Calculated properties

CsTi2Cl7 [P21/m], (001) surface, ending in Cs (out of CsCl3) over 3 Cl (out of CsCl3) and Ti2Cl, from the bulk band edges
functional: HSE06
E_vac − E_CBM: 1.78 eV

MgZn3O4 [Cm], (11-1) surface, ending in MgZnO2 over Zn2O2, from the bulk band edges
functional: r2SCAN
E_vac − E_CBM: 3.75 eV

trigonal Mg2CdO3 [P-3m1], (10-11) face, terminated by a half layer of O, with Mg, O and Mg beneath, from the bulk band edges
functional: HSE06
E_vac − E_CBM: 2.85 eV

monoclinic MnVF5 [C2/c], (001) face, terminated by a half layer of MnF, with F beneath, from the bulk band edges
functional: r2SCAN+U
E_vac − E_CBM: 4.66 eV

tetragonal Ba4SrSn5O15 [P4/mmm], (001) face, BaO-terminated, with SnO2, BaO, SnO2, BaO, SnO2 and BaO beneath, from the bulk band edges
functional: r2SCAN
E_vac − E_CBM: 2.25 eV

rhombohedral BiCr3(BO3)4 [R32], (01-12) face, O-terminated, with BiBO (out of BiCrB2O2) and O beneath, from the bulk band edges
functional: HSE06
E_vac − E_CBM: 1.86 eV

monoclinic calcium strontium orthosilicate [P2_1/m], (10-1) face, Ca-terminated, with O beneath, from the bulk band edges
functional: HSE06
E_vac − E_CBM: -1.19 eV

cubic calcium nitride fluoride [Fd-3m], (210) face, Ca-terminated, with Ca2N2F2 beneath, from the bulk band edges
functional: HSE06
E_vac − E_CBM: 0.29 eV